Calculated properties

- ZrO$_2$ in P4$_2$/nmc, no. 137: PBEsol formation enthalpy -3.54 eV atom⁻¹ [observed: ZrO2 (phase not stated): formation enthalpy -1101 kJ/mol (298 K)]
- LaScAl2O6 in Imm2: PBEsol formation enthalpy -3.35 eV atom⁻¹
- Al$_2$GaScN$_4$ in Pm, no. 6: PET-MAD-S 1.6 (machine-learned potential) formation enthalpy -1.41 eV atom⁻¹
- IrRu$_2$TiO$_8$ in Cmm2, no. 35: LDA formation enthalpy -1.85 eV atom⁻¹
- CsLiTa2O6 in Pmm2: PBE formation enthalpy -2.66 eV atom⁻¹
- zinc-blende SiC: LDA formation enthalpy -0.28 eV atom⁻¹ [observed: formation enthalpy -62.7 kJ/mol (3C, 298 K)]
- Ti$_2$LaNaO$_6$ in I-42m, no. 121: MS2 formation enthalpy -3.23 eV atom⁻¹
- Ca3ZnCrO6 in R-3c: PBE+U formation enthalpy -2.70 eV atom⁻¹
- NbScH$_2$ in Pmmm, no. 47: MACE-MPA-0 (machine-learned potential) formation enthalpy -0.34 eV atom⁻¹
- Cu$_2$GePAs in P4mm, no. 99: PBE formation enthalpy 0.14 eV atom⁻¹
- Sn$_4$Pt in Ccce, no. 68: rev-vdW-DF2 formation enthalpy -0.20 eV atom⁻¹
- ilmenite-type NbNaO$_3$: PBE formation enthalpy -2.53 eV atom⁻¹ [observed: NbNaO3 (rhombic, Pbcm): formation enthalpy -1325 kJ/mol, or -2.747 eV/atom (298 K)]
- Zn$_2$Na$_2$SiSe in P4mm, no. 99: PET-OMAD-S (machine-learned potential) formation enthalpy -0.34 eV atom⁻¹
- Ge$_2$CO$_6$ in C222, no. 21: PBE (remark: doubtful: it includes the strain energy of another functional's geometry) formation enthalpy -1.18 eV atom⁻¹
- Au2GaSn2Sb in P-4m2: MACE-MPA-0 (machine-learned potential) formation enthalpy -0.12 eV atom⁻¹
- SrFeNC2 in P4/mmm, no. 123: PBE formation enthalpy 0.95 eV atom⁻¹
- BiLiO$_3$ in R3c, no. 161: PBE (remark: doubtful: it includes the strain energy of another functional's geometry) formation enthalpy -1.14 eV atom⁻¹
- Cu$_3$Pt$_2$ in R-3m, no. 166: PET-OMat-S (machine-learned potential) formation enthalpy -0.05 eV atom⁻¹
- SnIn$_4$SiO$_{10}$ in Amm2, no. 38: SevenNet-0+D3(BJ) (machine-learned potential) formation enthalpy -1.80 eV atom⁻¹
- alpha-cristobalite GeO$_2$: PBEsol formation enthalpy -1.65 eV atom⁻¹ [observed: GeO2 (phase not stated): formation enthalpy -580 kJ/mol (298 K)]
- GaLaO$_3$ in Pm-3m, no. 221: optB88-vdW formation enthalpy -2.93 eV atom⁻¹
- AlIn$_6$P$_5$As$_2$ in I4mm, no. 107: LAK (remark: doubtful: it includes the strain energy of another functional's geometry) formation enthalpy -0.07 eV atom⁻¹
- ZrSiGe$_2$ in P3m1, no. 156: LDA (remark: doubtful: it includes the strain energy of another functional's geometry) formation enthalpy 0.31 eV atom⁻¹
- Al$_2$LaNaGe$_2$ in Pmm2, no. 25: LDA (remark: doubtful: it includes the strain energy of another functional's geometry) formation enthalpy -0.34 eV atom⁻¹
- NiCoFe$_2$B$_4$ in Pm, no. 6: MACE-MPA-0 (machine-learned potential) formation enthalpy -0.32 eV atom⁻¹
- Zn2AsBr in R3m, no. 160: PBEsol+D3(BJ) (remark: doubtful: it includes the strain energy of another functional's geometry) formation enthalpy -0.30 eV atom⁻¹
- K$_2$TeOF$_4$ in Cmcm, no. 63: SCAN (remark: doubtful: it includes the strain energy of another functional's geometry) formation enthalpy -2.48 eV atom⁻¹
- NbBiPb$_2$O$_6$ in Pmm2, no. 25: PW91 (remark: doubtful: it includes the strain energy of another functional's geometry) formation enthalpy -1.64 eV atom⁻¹
- Ru$_2$CO in P-6m2, no. 187: LDA (remark: doubtful: it includes the strain energy of another functional's geometry) formation enthalpy 0.07 eV atom⁻¹
- Ga3Al2As2Sb3 in Imm2: WC (remark: doubtful: it includes the strain energy of another functional's geometry) formation enthalpy -0.20 eV atom⁻¹
- TaLi$_2$PO$_6$ in P4/m, no. 83: PBE formation enthalpy -2.16 eV atom⁻¹
- CuSbTe$_2$ in R-3m, no. 166: r2SCAN+SOC formation enthalpy 0.01 eV atom⁻¹